DFT results

Task: estimate the RPBE result for GaAlSb2 [P-4m2] (-3% biaxial strain in the (001) plane, other dimensions held).
Answer: energy relative to the unstrained cell 19.09 meV/atom and mean in-plane stress, positive in tension -3.520 GPa

Q: What does SevenNet-l3i5 (machine-learned potential) give for w-AlN ((0001) plane strained biaxially by -0.8%)?
A: The energy relative to the unstrained cell is 1.911 meV/atom and the mean in-plane stress, positive in tension is -3.653 GPa.

Task: estimate the PET-OMAD-S (machine-learned potential) result for Ti8C5 [R-3m] ((0001) plane strained biaxially by +1%).
Answer: energy relative to the unstrained cell 2.431 meV/atom and mean in-plane stress, positive in tension 3.205 GPa

Task: estimate the MACE-MPA-0 (machine-learned potential) result for Ga2AlAs3 [P3m1] (+2% uniaxial strain along [11-20]).
Answer: energy relative to the unstrained cell 2.628 meV/atom and uniaxial stress, positive in tension 1.766 GPa

Task: estimate the GFN1-xTB (tight binding) result for In2Ga5AlP8 [P3m1] (uniaxially strained by +3% along [1-100]).
Answer: energy relative to the unstrained cell 6.005 meV/atom and uniaxial stress, positive in tension 2.786 GPa

Task: estimate the MACE-MPA-0+D3(BJ) (machine-learned potential) result for ordered CdS0.5Se0.5 [P3m1] (+1.5% axial strain along [0001] at fixed cross-section).
Answer: energy relative to the unstrained cell 1.620 meV/atom and uniaxial stress, positive in tension 1.264 GPa

Task: estimate the DFT-PBE result for Cd3Hg2S3Se2 [R3m] ((0001) biaxial strain, ε_∥ = -1.5%, ε_⊥ = 0).
Answer: energy relative to the unstrained cell 4.507 meV/atom and mean in-plane stress, positive in tension -1.784 GPa

Task: estimate the DFT-PBE result for GaAlNP [P3m1] ((0001) plane strained biaxially by -2%).
Answer: energy relative to the unstrained cell 9.807 meV/atom and mean in-plane stress, positive in tension -5.054 GPa

Task: estimate the MACE-MPA-0 (machine-learned potential) result for Ta3Ru2Rh2Co5 [Pmm2] ((001) plane strained biaxially by +1.5%).
Answer: energy relative to the unstrained cell 5.770 meV/atom and mean in-plane stress, positive in tension 4.373 GPa

Task: estimate the MACE-MPA-0 (machine-learned potential) result for MnZrO3 [R3c] ((0001) plane strained biaxially by -3%).
Answer: energy relative to the unstrained cell 20.60 meV/atom and mean in-plane stress, positive in tension -8.361 GPa

Task: estimate the DFT (LDA) result for PbSn4S5 [I4/mmm] (uniaxially strained by -2% along [110]).
Answer: energy relative to the unstrained cell 5.322 meV/atom and uniaxial stress, positive in tension -3.739 GPa

Task: estimate the DFT-r2SCAN result for Sr2PdO3 [Immm] ((100) biaxial strain, ε_∥ = +1.5%, ε_⊥ = 0).
Answer: energy relative to the unstrained cell 6.463 meV/atom and mean in-plane stress, positive in tension 4.687 GPa

Task: estimate the DFT-r2SCAN result for ordered GeS0.25Se0.75 [Pm] (uniaxially strained by +1.2% along [100]) (remark: doubtful: it includes the strain energy of another functional's geometry).
Answer: energy relative to the unstrained cell -1.061 meV/atom

Task: estimate the PET-MAD-S 1.6 (machine-learned potential) result for B2S2Te [I41md] (uniaxially strained by -3.6% along [110]).
Answer: energy relative to the unstrained cell 9.773 meV/atom and uniaxial stress, positive in tension -5.318 GPa

Task: estimate the DFT-PBE result for InAlPAs [Pmm2] ((001) plane strained biaxially by +2.4%).
Answer: energy relative to the unstrained cell 8.111 meV/atom and mean in-plane stress, positive in tension 2.126 GPa

Q: What does vdW-DF2 give for ordered LiCl0.75Br0.25 [Cmmm] (uniaxially strained by -1% along [100])?
A: The energy relative to the unstrained cell is 0.306 meV/atom and the uniaxial stress, positive in tension is -0.534 GPa.

Task: estimate the DFT-PBEsol result for ordered AlAs0.5Sb0.5 [P-4m2] (uniaxially strained by +2% along [110]).
Answer: energy relative to the unstrained cell 2.041 meV/atom and uniaxial stress, positive in tension 1.295 GPa

Q: What does MACE-MPA-0 (machine-learned potential) give for Fe5Pt3Ni4 [Pm] (+2.4% biaxial strain in the (001) plane)?
A: The energy relative to the unstrained cell is 15.05 meV/atom and the mean in-plane stress, positive in tension is 7.665 GPa.

Q: What does PET-OMat-S (machine-learned potential) give for Co4Ag [C2] (sheared by +6.75% between the [100] and [010] axes)?
A: The energy relative to the unstrained cell is 10.18 meV/atom and the shear stress is 3.828 GPa.

Q: What does PBE+D3(BJ) give for HfSnO4 [P-3m1] ((0001) plane strained biaxially by -2%)?
A: The energy relative to the unstrained cell is 14.90 meV/atom and the mean in-plane stress, positive in tension is -8.622 GPa.

Task: estimate the MEAM (force field) result for MnCoNi6 [Pmm2] (uniaxially strained by +2% along [010]).
Answer: energy relative to the unstrained cell 2.955 meV/atom and uniaxial stress, positive in tension 4.100 GPa

Q: What does MACE-MPA-0+D3(BJ) (machine-learned potential) give for MgCdZn2O4 [R3m] ((11-20) plane strained biaxially by +1.5%)?
A: The energy relative to the unstrained cell is 3.494 meV/atom and the mean in-plane stress, positive in tension is 2.869 GPa.

Task: estimate the DFT-PBEsol result for Ga4AlAs4Sb [Imm2] (-1.2% uniaxial strain along [001]).
Answer: energy relative to the unstrained cell 0.748 meV/atom and uniaxial stress, positive in tension -0.817 GPa

Task: estimate the DFT-PBEsol result for HgZnSSe [R3m] ((0001) plane strained biaxially by -1.5%).
Answer: energy relative to the unstrained cell 3.970 meV/atom and mean in-plane stress, positive in tension -1.612 GPa